r2SCAN+D3(BJ)-ATM run on Hf2Zr2TaS10 (space group P-3m1), neutral H interstitial, 45-atom cell finished: density of electronic states g(E) within roughly 0.4 eV on either side of the Fermi level = 0.290 states/eV per atom
HSE run on K₂Na₂ZnCd₃Bi₂Sb₂ (space group Cm) finished: calculated energy band gap = 0.00 eV
r2SCAN+D3(BJ) run on zinc indium selenide (space group P3m1), atomically thin sheet, 1 layer finished: energy of cleavage = 0.52 J m-2
PET-OMat-S (machine-learned potential) run on Rh3NiB2 (space group C2/m), (100) surface, 10.9 Å film finished: surface energy σ = 1.95 J m-2
PET-MAD-S 1.6 (machine-learned potential) run on SrIn5 (space group P6/mmm), (11-20) surface, 10.3 Å film finished: surface energy σ = 0.53 J m-2
PET-OMat-S (machine-learned potential) run on (100) SrAgVTe₃ surface (space group P2₁/m), 7.6 Å film finished: surface energy σ = 0.38 J m-2
GGA-PBEsol run on BeHgS2 (space group P-4m2), B substituting for Be, 1 in 8 finished: energy of substitution = 2.99 eV
GGA-PBEsol run on SrRuRhP₂ (space group I4̄m2), Zr at the Sr position, 1 in 5 finished: density of electronic states g(E) within roughly 0.4 eV on either side of the Fermi level = 0.440 states/eV per atom
GGA-PBEsol run on MgGeNb₂O₈ (space group Cm), Sn at the Nb position (site 2 of 2), 1 in 8 (remark: doubtful: two programs disagree under PBEsol) finished: maximum local spin moment = 0.624 Bohr magnetons
r²SCAN run on (001) ZrCoGe surface (space group P4/nmm), 6.4 Å film (remark: doubtful: it includes the strain energy of another functional's geometry) finished: surface energy σ = 1.32 J m-2
r2SCAN+rVV10 run on CoAu2AgIn (space group P3m1) (remark: doubtful: it includes the strain energy of another functional's geometry) finished: formation energy from the elements = 0.10 eV atom⁻¹
r²SCAN run on (001) HfNb₂Sb surface (space group Cmcm), 3.6 Å film finished: surface energy σ = 1.92 J m-2